First-principles data

NiGe2O5 [P-1]; HSE06; theoretical minimum direct band gap 4.26 eV; ρ 5.83 g/cm3